DFT results

crystal  system  functional  remark  sliding energy barrier from AbbA BaB stacking [meV per unit cell]  sliding barrier per area (out of AbbA BaB stacking) [meV/Å²]  sliding barrier (out of AbbA CbC stacking) [meV per unit cell]
an antiparallel bilayer of H-WTe2 on GaS sliding from AbbA BaB to AbbA CbC stacking  sites lettered from the bottom, anions in capitals, strained to a common lattice  r2SCAN+rVV10  not checked against measurements  21.64  1.972  6.30